RuCo$_4$Ni (Amm2, #38), (010) face, 3.8 Å thick by r²SCAN → magnetic moment per atom 1.8 μ_B/atom
CuO$_2$Br, (11$\bar{2}$0) surface slab, slab thickness of about 9 Å, indexed in the ordered cell, Cu atoms nearest the surface replaced with Ni by BLYP → magnetic moment per atom 0.1 μ_B/atom
FePt$_2$Ni$_2$ (R3m, #160), (11$\bar{2}$0) face, 6.6 Å thick by r2SCAN+rVV10 → magnetic moment per atom 1.2 μ_B/atom
L21 Mn$_2$VAl by PBEsol (remark: doubtful) → magnetic moment per atom 0.5 μ_B/atom; vs experimental value: saturation moment per atom = 0.5 μB (L2_1 Heusler)
VIrCoAl (F-43m), (110) surface, 4.2 Å film by PBEsol → magnetic moment per atom 0.0 μ_B/atom
Fe$_4$Ni$_5$ (Immm, #71), (010) face, 13.2 Å thick by PBEsol (remark: doubtful: a label or description may not fit the structure that was computed) → magnetic moment per atom 1.6 μ_B/atom
SrMgCuF8 (Cm) by PBEsol → magnetic moment per atom 0.1 μ_B/atom
Sc$_3$MnNi$_2$ (P4/mmm, #123), (110) face, 6.6 Å thick by PBEsol → magnetic moment per atom 0.5 μ_B/atom
Mg$_2$ZnNiF$_8$ (P$\bar{1}$, #2) by TPSS → magnetic moment per atom 0.2 μ_B/atom
Ni$_8$CuAu (C2/m, #12) by HSE06 (remark: doubtful: the cell isn't fully relaxed) → magnetic moment per atom 0.7 μ_B/atom
FePdAl$_2$ (P4/mmm, #123), (110) face, 8.3 Å thick by r²SCAN → magnetic moment per atom 0.4 μ_B/atom
Sc$_5$CoAg$_4$ (P4/mmm, #123), (110) face, 6.9 Å thick by PBEsol (remark: doubtful) → magnetic moment per atom 0.0 μ_B/atom